Simulation summary

Compound & Symmetry & Method & Result \\
\hline
rhombohedral Mg$_2$Pt$_3$O$_8$ & R$\bar{3}$m, rhombohedral & r2SCAN shifted to the HSE06 gap & refractive index in the long-wavelength limit 2.28; clamped-ion dielectric permittivity ε(∞) 5.19; index of refraction n for 589 nm light 2.37; static electronic birefringence 0.124; Δn at 589 nm 0.126; Abbe number 19 \\
orthorhombic Cs$_2$CaI$_3$Br & Immm, orthorhombic & r2SCAN+rVV10 & modulus of the calcium nuclear quadrupole coupling e²Qq/h 0.798 MHz; highest-frequency Ca NQR line 0.169 MHz; EFG tensor eigenvalue V$_{zz}$ for Br 7.88 ×10²¹ V/m²; electric field gradient asymmetry η at the bromine nucleus 0.36; modulus of the bromine nuclear quadrupole coupling e²Qq/h 58.8 MHz; highest-frequency Br NQR line 30.0 MHz \\
CaMgNi2Ge2 & P-3m1 & r²SCAN & intraband plasma frequency 5.01 eV; root-mean-square Fermi velocity 6.06 ×10⁵ m/s; ρ$_0$ × λ 12.3 ×10⁻¹⁶ Ω m²; lowest Drude plasma frequency 2.44 eV; plasma frequency along the direction where it is highest 5.89 eV; ρλ along the most favorable axis 9.14 ×10⁻¹⁶ Ω m² \\
tetragonal CaAuAl & P4/nmm, tetragonal & r²SCAN & dip position in the reflection spectrum 660 nm; dip reflectivity R$_{dip}$ 55 % \\